Simulation summary

| formula | case | method | remark | initial-state contribution to the O 1s binding energy shift from the average over O atoms in the defect-free film [eV] | initial-state ΔBE(O 1s) vs. the same atom without the defect [eV] |
|---|---|---|---|---|---|
| amorphous InGaZnO4 (cooled at 3 K/ps) | O atom (bonded to 1 In, 1 Ga and 1 Zn; 3.80 Å from the defect) at interstitial H (charge -1; as a hydroxyl; nearest metals Zn at 2.2 Å, In at 2.6 Å, Ga at 2.6 Å, In at 2.7 Å and In at 2.8 Å) | DFT (r2SCAN) | not checked against measurements; a learned potential made the glass; metals trap two of the electrons, and in HSE06 such forms are almost never as stable as charge +1; includes a lasting rearrangement of the glass; without the cell's charged background, about 0.2 eV higher per unit of positive charge; with the core hole its sign may differ | -0.07 | 0.07 |
| amorphous gallium-zinc oxide (5:1 Ga:Zn) | O atom (bonded to 2 Ga and 1 Zn; 3.06 Å from the defect) at interstitial H (charge -1; as H on metal; nearest metals Ga at 1.5 Å, Ga at 1.8 Å, Ga at 3.0 Å, Ga at 3.1 Å and Ga at 3.2 Å) | DFT (r2SCAN) | not checked against measurements; a learned potential made the glass; usually not the lowest form at this charge; without the cell's charged background, about 0.2 eV higher per unit of positive charge; with the core hole its sign may differ | -0.45 | -0.34 |
| amorphous 4:2:3 indium-gallium-zinc oxide | O atom (bonded to 1 In, 1 Ga and 2 Zn; to 1 In, 1 Ga and 1 Zn without the defect; 3.01 Å from the defect) at interstitial H (charge +1; as a hydroxyl; nearest metals Zn at 2.4 Å, Zn at 2.5 Å, Zn at 2.6 Å, In at 2.8 Å and In at 3.6 Å) | DFT (r2SCAN) | not checked against measurements; a learned potential made the glass; includes a lasting rearrangement of the glass; without the cell's charged background, about 0.2 eV higher per unit of positive charge; with the core hole its sign may differ | 0.52 | 0.42 |
| amorphous indium-gallium oxide (1:1 In:Ga) | O atom (bonded to 1 In and 2 Ga; 2.85 Å from the defect) at interstitial H (charge -1; as H on metal; nearest metals In at 1.8 Å, Ga at 2.7 Å, In at 2.8 Å, Ga at 2.9 Å and Ga at 3.1 Å) | DFT (r2SCAN) | not checked against measurements; a learned potential made the glass; usually not the lowest form at this charge; without the cell's charged background, about 0.2 eV higher per unit of positive charge; with the core hole its sign may differ | -0.06 | -0.01 |